Calculated properties

Formula  Space group  Case  Theory  Remark  Result
a-Ta2O5 (4.7 OH/nm²)  -  N atom (in C8H26HfN4; bonded to 2 C and Hf; one of 2 alike) of reacted Hf(NMe2)4 (turned into C8H26HfN4 (with H2 from the slab, on O)), adsorbate coverage of 0.79 per nm²  r2SCAN ΔSCF on r2SCAN+rVV10 geometries  not checked against measurements; one small patch, and a learned potential made the glass; the surface is metastable, as it has a lower form; other products may be lower  shift of the nitrogen 1s binding energy from that of nitrogen bonded to 2 C and one Hf in tetrakis(dimethylamino)hafnium vapour -0.23 eV; N 1s binding-energy shift excluding final-state relaxation (reference: N bonded to 2 C and Hf in the gas-phase Hf(NMe2)4 precursor) 0.79 eV; final-state contribution to the N 1s binding energy shift relative to N bonded to 2 C and Hf in gas-phase Hf(NMe2)4 -1.02 eV
h-BN  -  N_B-H_i pair, at the measured lattice, charge +1, atom: N with 1 H at 1.05 Å and 3 N at 1.47 Å, part of the defect  PBEsol ΔSCF on r2SCAN geometries  such values missed their lab check  N 1s core-level binding energy shift from the defect-free crystal 7.41 eV
Si3N4/Al0.25Ga0.75N (polar faces)  -  N atom (bonded to 3 Si at 1.66 to 1.85 Å; 1.7 Å from the defect's centre; 3.6 Å into the amorphous Si3N4 from the interface at the N face (000-1) of Al0.25Ga0.75N) at a Si dangling bond (backed by three N) (charge +1; 4.9 Å into the amorphous Si3N4 from the interface at the N face (000-1) of Al0.25Ga0.75N) in a stack  HSE06 ΔSCF  atoms' shifts narrowly missed their lab check; one small model of the interface  N 1s binding energy shift with respect to the same atom without the defect 1.22 eV
bare In0.5Ga0.5As (110) substrate  -  N atom (bonded to 3 H, and to Ga of the surface) of intact adsorbed NH3, adsorbate coverage of 0.69 per nm²  PBEsol ΔSCF on r2SCAN+rVV10 geometries  not checked against measurements; the alloy is an ordered stand-in  N 1s CLS relative to N coordinated to 3 H in an isolated NH3 molecule -0.34 eV
Al2O3 on (0001) Al0.25Ga0.75N  -  N atom (bonded to 3 Ga at 1.86 to 1.88 Å; 0.0 Å from the defect's centre; 1.0 Å into the Al0.25Ga0.75N from the interface at the N face (000-1) of Al0.25Ga0.75N) at an N dangling bond (backed by three Ga) (charge -1; 1.0 Å into the Al0.25Ga0.75N from the interface at the N face (000-1) of Al0.25Ga0.75N) in a stack  HSE06 ΔSCF  atoms' shifts narrowly missed their lab check; one small model of the interface; the glass has partly ordered  N 1s binding energy shift with respect to the same atom without the defect -2.62 eV
bare Cu2O (111) substrate  -  N atom (bonded to 2 C, and to Cu of the surface) of intact adsorbed pyridine, adsorbate coverage of 0.81 per nm²  r2SCAN ΔSCF on r2SCAN+rVV10 geometries  not checked against measurements; another termination may be more stable; the surface is metastable, as it has a lower form; includes a rearrangement of the slab; less sure, as electrons probably drifted into a level that the hole pulls down  nitrogen 1s core-level binding energy shift relative to N with 2 C neighbours in gaseous pyridine 0.87 eV; final-state (screening) part of the N 1s shift (relative to N bonded to 2 C in gaseous pyridine) -2.10 eV
bare Cu(111) slab  -  N atom (bonded to 2 C and Zr; N-C 1.45 Å, N-Zr 2.08 Å) of intact adsorbed Zr(NMe2)4, adsorbate coverage of 0.67 per nm²  PBEsol ΔSCF on r2SCAN+rVV10 geometries  not checked against measurements; the hole is probably overscreened in this small cell; a charge-transfer final state, so the main line may lie higher  N 1s XPS chemical shift vs. N bonded to 2 C and Zr in gas-phase Zr[N(CH3)2]4 (adsorbate-free surface work function added) 0.00 eV
Al2SiO5 on GaN(0001)  -  N atom (bonded to 1 Si at 1.78 Å and 3 Ga at 2.00 to 2.01 Å; bonded to the added Si; 1.5 Å into the GaN from the interface at the Ga face (0001) of GaN) at a Ga dangling bond (backed by three N) with Si in place of the Ga (charge +1; spin moment 1 μB; 1.0 Å into the GaN from the interface at the Ga face (0001) of GaN) in a stack  PBEsol ΔSCF on HSE06 geometries  atoms' shifts narrowly missed their lab check; one small model of the interface; the mean of any spin-split line  N 1s binding energy shift with respect to the same atom without the defect 0.94 eV
bare (010) surface of NiSi (space group Pnma, b < a and b < c)  -  N atom (in C2H6N; bonded to 2 C, and to Si of the surface) of reacted Sn(NMe2)4 (split into C6H18N3Sn (on Ni and Si) and C2H6N (on Si)), adsorbate coverage of 0.44 per nm²  r2SCAN ΔSCF on r2SCAN+rVV10 geometries  not checked against measurements; the thin slab distorts; the surface is metastable, as it has a lower form; other products may be lower  Fermi-referenced nitrogen 1s binding energy plus the adsorbate-free surface's work function, minus the 1s binding energy of nitrogen bonded to 2 C and Sn in gaseous Sn(NMe2)4 -0.41 eV; N 1s initial-state CLS (vs. N bonded to 2 C and Sn in gas-phase TDMASn, adsorbate-free surface work function added) 1.53 eV; final-state (screening) part of the N 1s shift (relative to N bonded to 2 C and Sn in gaseous Sn(NMe2)4, after adding the adsorbate-free surface's work function) -1.94 eV
clean β-Si3N4(0001) surface  -  N atom (in C10H29N5Ta; bonded to 2 C and Ta; N-C 1.45 to 1.46 Å, N-Ta 1.99 Å) of reacted Ta(NMe2)5 (split into C8H23N4Ta (on N and Si), H (on N) and C2H6N (on Si)), adsorbate coverage of 0.67 per nm²  PBEsol ΔSCF on r2SCAN+rVV10 geometries  not checked against measurements; the surface is metastable, as it has a lower form; other products may be lower  nitrogen 1s core-level binding-energy shift relative to N bonded to 2 C and Ta in gaseous Ta[N(CH3)2]5, mean of 5 atoms of this kind 1.53 eV
bare GaAs (110) substrate  -  N atom (in H3N2; bonded to H and N, and to Ga of the surface) of the adsorbed product of the step N2H4 → NHNH2* + H* (N2H4 dissociates at a bond to H), adsorbate coverage of 0.74 per nm²  PBEsol ΔSCF on r2SCAN+rVV10 geometries  not checked against measurements; the product may have lower forms  N 1s BE shift (reference: N attached to N and 2 H in N2H4 vapor) -2.65 eV
SiO2/Al0.25Ga0.75N (polar faces)  -  N atom (bonded to 1 Si at 1.78 Å, 1 Al at 1.99 Å and 2 Ga at 2.01 to 2.02 Å; bonded to the added Si; 1.3 Å into the Al0.25Ga0.75N from the interface at the metal face (0001) of Al0.25Ga0.75N) at a Ga dangling bond (backed by three N) with Si in place of the Ga (charge +1; spin moment 1 μB; 0.8 Å into the Al0.25Ga0.75N from the interface at the metal face (0001) of Al0.25Ga0.75N) in a stack  r2SCAN ΔSCF on HSE06 geometries  atoms' shifts narrowly missed their lab check; one small model of the interface; the mean of any spin-split line  N 1s binding energy shift with respect to the same atom without the defect 1.14 eV
Al2O3 on (0001) GaN  -  N atom (bonded to 1 N at 1.52 Å and 3 Ga at 2.02 to 2.10 Å; 1.6 Å from the defect's centre; 6.4 Å into the GaN from the interface at the N face (000-1) of GaN) at a Ga vacancy (charge +3; 6.1 Å into the GaN from the interface at the Ga face (0001) of GaN) in a stack  PBEsol ΔSCF on HSE06 geometries  atoms' shifts narrowly missed their lab check; one small model of the interface; the glass has partly ordered; atoms move off their sites  N 1s binding energy shift with respect to the same atom without the defect 2.02 eV; initial-state contribution to the N 1s core-level shift relative to the same atom without the defect 2.24 eV; final-state contribution to the N 1s core-level shift relative to the same atom without the defect -0.22 eV
TiN(111)–orthorhombic Hf0.5Zr0.5O2–TiN(111) sandwich structure with its oxygen content raised by 5.6 atoms/nm²  -  N atom (bonded to 5 Ti at 2.01 to 2.17 Å and 1 La at 2.37 Å; bonded to the added La; 1.2 Å into the electrode from the electrode's outer plane that the polarization points towards) at La on Ti's site (0.3 Å outside the electrode's outer plane that the polarization points towards) in a stack  r2SCAN ΔSCF  atoms' shifts narrowly missed their lab check; one small model of the interface; the oxide has a head-to-head domain wall  N 1s binding energy shift with respect to the same atom without the defect -0.61 eV
Si3N4 on Si(001)  -  N atom (bonded to 3 Si at 1.66 to 1.83 Å; 3.4 Å from the defect's centre; 2.5 Å into the amorphous Si3N4 from the interface) at an N vacancy (charge +1; 3.2 Å into the amorphous Si3N4 from the interface) in a stack  r2SCAN ΔSCF on HSE06 geometries  atoms' shifts narrowly missed their lab check; one small model of the interface  nitrogen 1s binding energy minus its average over the interior of the amorphous Si3N4 lacking the defect 0.67 eV
C  Fd-3m  Be_C-N_C pair, charge -1, atom: N with 3 C at 1.51 Å and 1 Be at 1.65 Å, part of the defect  PBEsol ΔSCF on r2SCAN geometries  such values missed their lab check; one k-point can split like atoms by about 0.3 eV  N 1s core-level binding energy shift relative to substitutional N on the C site in charge state +1 -3.37 eV